Computed values

When CH3CH2CH2CH2_ads → CH3CH2CH2CH_ads + H_ads on aluminum-terminated RuAl(100) is calculated with optB88-vdW//rev-vdW-DF2 (remark: not checked against measurements), the reaction energy (each species adsorbed separately) is 0.75 eV.

When F atom transfer from adsorbed SiCl2F2 to the Si-terminated (112) surface of tetragonal WSi2, leaving SiCl2F* is calculated with rev-vdW-DF2 (remark: not checked against measurements), the reaction energy (each species adsorbed separately) is -1.20 eV.

We ran optB88-vdW//r2SCAN+rVV10 on the reaction [C2H3O2]* + Mo(C6H6)2 → [C2H3O2]Mo(C6H6)* + C6H6 at a full inhibitor layer of acetic acid (bound by AcOH + OH* → C2H3O2* + H2O; 3.4 per nm²), less one molecule per cell, on a-SiO2 slab with 4.1 surface OH per nm² (1.45 nm² cell) (remark: not checked against measurements; a structure isn't fully relaxed; one patch of a glass that a learned potential made; the slab has a lower form) and found that its reaction energy (from the separated reactants to the separated products) is 0.94 eV.

We ran rev-vdW-DF2 on the reaction PtCl(CO)2* → PtCl(CO)* + CO* on Si-terminated PtSi(011) (axes b < a < c) (remark: this method puts whole depositions too far uphill; a bond is so stretched that an adsorbate may be little more than its pieces) and found that its reaction energy (each species adsorbed separately) is -0.41 eV.

When the elementary step Cp2ScCl_ads + AlH2_ads → Cp2Sc_ads + AlH2Cl_ads on the Al/Sc-terminated (111) facet of Al3Sc is calculated with RPBE//rev-vdW-DF2 (remark: this method puts whole depositions too far uphill), the reaction energy (each species adsorbed separately) is 0.56 eV.

When HCHO(ads) → HCO(ads) + H(ads) on NiSi(111) with mixed Ni/Si termination is calculated with r2SCAN+rVV10//rev-vdW-DF2 (remark: not checked against measurements), the reaction energy (each species adsorbed separately) is -0.21 eV.

When H2O(ads) → OH(ads) + H(ads) on CoAl(110) with mixed Al/Co termination is calculated with rev-vdW-DF2 (remark: not checked against measurements), the reaction energy (each species adsorbed separately) is -1.15 eV.

When the reaction MoCp2H2 → C10H11Mo* + H* (by C-H scission; MoCp2H2 = bis(cyclopentadienyl)dihydridomolybdenum) at a full inhibitor layer of acetylacetone (enol) (bound by Hacac → C5H7O2* + ½ H2; 3.3 per nm²) on clean Mo(110) surface (1.54 nm² cell) is calculated with rev-vdW-DF2//r2SCAN+rVV10 (remark: not checked against measurements; a product has no bond to the surface, and might desorb), the reaction energy (from the separated reactants to the adsorbed products) is 1.42 eV.

We ran rev-vdW-DF2 on the reaction AlHI* → AlI* + H* on Al-terminated Al3Ta(110) (remark: this method puts whole depositions too far uphill; the surface itself rearranges) and found that its reaction energy (each species adsorbed separately) is 0.54 eV.

When the reaction CO* → C* + O* on Sc/Si-terminated ScSi(010) (axes c < a < b) is calculated with r2SCAN+rVV10//rev-vdW-DF2 (remark: not checked against measurements; the program warned about an electronic state), the reaction energy (each species adsorbed separately) is -0.43 eV.

We ran RPBE//rev-vdW-DF2 on cyclo[CH(O)CHCH2CHCHCH]* + O* → cyclo[CCH(O)CHCHCHCH2]* + OH* on Rh(211) (remark: not checked against measurements) and found that its reaction energy (each species adsorbed separately) is 0.13 eV.

When SiHI2_ads → SiHI_ads + I_ads on silicon-terminated NiSi2(111) is calculated with RPBE//rev-vdW-DF2 (remark: not checked against measurements), the reaction energy (each species adsorbed separately) is -0.09 eV.

We ran rev-vdW-DF2 on r2SCAN+rVV10 geometries on the reaction Si-N + HBr → Si-Br + H-N of one molecule with one Si-N bond in amorphous Si2N2O (at one 1.76 Å bond picked as typical, with the attacked Si bonded to 1 O and 3 N, and the leaving N to 3 Si at angles of 134° and 139° to the bond) (remark: the same calculation in r2SCAN+rVV10 missed its lab check on reaction energies; a learned potential made the glass; the molecule splits at another bond first) and found that its reaction energy (from the free gas and the empty glass, negative if favourable) is 2.00 eV.

When the reaction cyclo[C(CF3)CHC(CF3)OSiHO]* → SiHOC(CF3)(CHC(CF3)(O))* on Ir(211) is calculated with RPBE//rev-vdW-DF2 (remark: not checked against measurements), the reaction energy (each species adsorbed separately) is 0.69 eV.

We ran optB88-vdW//r2SCAN+rVV10 on the reaction O-H* + HfI4 → O-HfI3* + HI on amorphous TiO2 with 4.1 OH per nm² (1.46 nm² cell) (remark: not checked against measurements; one patch of a glass that a learned potential made) and found that its reaction energy (from the separated reactants to the adsorbed products) is -1.78 eV, its reaction energy (from the separated reactants to the separated products) is -1.26 eV and its desorption energy of the gaseous product is 0.53 eV.

When Ru(CH2CHCHCH)_ads → Ru_ads + CH2CHCHCH_ads on ruthenium (10-11) is calculated with RPBE//rev-vdW-DF2 (remark: this method puts whole depositions too far uphill), the reaction energy (each species adsorbed separately) is 0.06 eV.

When the reaction CH3CHCH2* → CH2CHCH2* + H* on Cu(111) is calculated with r2SCAN+rVV10//rev-vdW-DF2 (remark: not checked against measurements), the reaction energy (each species adsorbed separately) is 0.17 eV.

When the dissociation step Al(N(CH3)2)2F(ad) → Al(N(CH3)2)2(ad) + F(ad) on the Al/Ir-terminated IrAl(110) slab is calculated with r2SCAN+rVV10//rev-vdW-DF2 (remark: this method puts whole depositions too far uphill), the reaction energy (each species adsorbed separately) is 0.93 eV.

When the bond scission of adsorbed CH3CH(CH3)OH that gives CH3CH(CH2)OH* and H* on cobalt (0001) is calculated with optB88-vdW//rev-vdW-DF2 (remark: not checked against measurements), the reaction energy (each species adsorbed separately) is 0.23 eV.

We ran r2SCAN+rVV10 on the reaction O-H* + SiMe2(tBu)(NMe2) → O-SiMe2(tBu)* + HNMe2 (SiMe2(tBu)(NMe2) = (tert-butyl)(dimethylamino)dimethylsilane) on a-Al2O3 slab with 7.2 surface OH per nm² (1.11 nm² cell) (remark: not checked against measurements; one patch of a glass that a learned potential made; the slab has a lower form) and found that its reaction energy (from the separated reactants to the adsorbed products) is -1.44 eV, its reaction energy (from the separated reactants to the separated products) is -1.02 eV and its desorption energy of the gaseous product is 0.42 eV.

When the reaction CH3NCH2* → CH3NCH* + H* on Si/Ti-terminated Ti5Si3(0001) is calculated with optB88-vdW//rev-vdW-DF2 (remark: not checked against measurements; the program warned about an electronic state), the reaction energy (each species adsorbed separately) is -1.52 eV.

We ran RPBE//rev-vdW-DF2 on the elementary step CH4* → CH3* + H* over Al/Ni-terminated NiAl(110) with 12.8 Al adatoms per nm² (0.94 nm² cell) (remark: not checked against measurements; the surface itself rearranges) and found that its reaction energy (each species adsorbed separately) is 0.21 eV.

We ran rev-vdW-DF2 on the dissociation step *CH3NCH → *CH3N + *CH on the (110) facet of RhAl terminated by both Al and Rh (remark: not checked against measurements) and found that its reaction energy (each species adsorbed separately) is 0.51 eV.

When the reaction O-[C5H13O2Si]* + Hf(NMe2)4 → O-Hf(NMe2)3* + [C5H13O2Si]NMe2 (Hf(NMe2)4 = tetrakis(dimethylamido)hafnium) at a full inhibitor layer of trimethoxy(propyl)silane (bound by Si(nPr)(OMe)3 + H* → SiC5H13O2* + CH4O; 1.6 per nm²), less one molecule per cell, on a-Ta2O5 slab with 4.7 surface OH per nm² (1.27 nm² cell) is calculated with rev-vdW-DF2//r2SCAN+rVV10 (remark: not checked against measurements; one patch of a glass that a learned potential made; other bonds change too; the slab has a lower form), the reaction energy (from the separated reactants to the adsorbed products) is 0.29 eV and the reaction energy (from the separated reactants to the separated products) is -1.34 eV.

When the reaction Si-O + HF → Si-F + H-O of one molecule with one Si-O bond in carbon-doped oxide (SiCOH) with one CH3 per Si (amorphous Si22C22O33H66 model) (at one 1.63 Å bond picked for a low product, with the attacked Si bonded to 3 O and 1 C, and the leaving O to 2 Si at an angle of 135° to the bond) is calculated with rev-vdW-DF2 on r2SCAN+rVV10 geometries (remark: the same calculation in r2SCAN+rVV10 missed its lab check on reaction energies; the glass is a bond-switching model), the reaction energy (from the free gas and the empty glass, negative if favourable) is -0.78 eV.

We ran RPBE//rev-vdW-DF2 on SiH3Cl(a) → SiH3(a) + Cl(a) on the (110) face of CsCl-prototype RuSi terminated by both Ru and Si (remark: not checked against measurements) and found that its reaction energy (each species adsorbed separately) is 0.48 eV.

We ran optB88-vdW//rev-vdW-DF2 on the elementary step CH3OH* + * → CH3O* + H* on θ-CuAl2(001) with Al termination (remark: not checked against measurements) and found that its reaction energy (each species adsorbed separately) is -1.04 eV.

When the reaction Si2H6* → 2 SiH3* on Si-terminated C54-TiSi2(111) is calculated with rev-vdW-DF2 (remark: not checked against measurements), the reaction energy (each species adsorbed separately) is -0.34 eV.

We ran HSE06-D3(BJ)//r2SCAN+rVV10 with a CCSD(T) cluster correction on the etch step (*Si)Si(OH)3 + H2O(g) + H2O(g) → *SiH + H2O(g) + Si(OH)4(g) (H2O breaking the last Si-Si back bond, with a second H2O as the proton's relay; once the site has reacted with 2 H2O) on slab of Si(111) whose top-layer atoms are each capped with one H (1.15 nm² cell) (remark: not checked against measurements; may include the relief of strain in an etched pit) and found that its reaction energy (from the separated reactants to the separated products) is -1.44 eV, its reaction energy (from the separated reactants to the adsorbed products, before desorption) is -2.19 eV and its desorption energy of both gaseous products is 0.75 eV.

We ran optB88-vdW//r2SCAN+rVV10 on the reaction AlMe2(OiPr) → AlC4H10O* + CH3* (AlMe2(OiPr) = isopropoxodimethylaluminium) on bare W(110) (1.13 nm² cell) (remark: not checked against measurements) and found that its reaction energy (from the separated reactants to the adsorbed products, with the surface annealed) is -2.83 eV.

We ran rev-vdW-DF2//r2SCAN+rVV10 on the reaction Zr(NMe2)4 → Zr(NMe2)3* + NMe2* (Zr(NMe2)4 = tetrakis(dimethylamido)zirconium) at a full inhibitor layer of (dimethylamino)trimethylsilane (bound by SiMe3(NMe2) + H* → SiC3H9* + C2H7N; 3.0 per nm²), less one molecule per cell, on hydroxylated monoclinic ZrO2 (-111) surface with a bridging OH density of 4.5 nm⁻² (1.33 nm² cell) (remark: not checked against measurements; other bonds change too) and found that its reaction energy (from the separated reactants to the adsorbed products) is -1.16 eV.

When Ta(NH3)Br3* → Ta(HBr)(NH2)Br2* on the N-terminated ε-TaN(10-11) surface is calculated with rev-vdW-DF2 (remark: this method puts whole depositions too far uphill), the reaction energy (each species adsorbed separately) is 1.46 eV.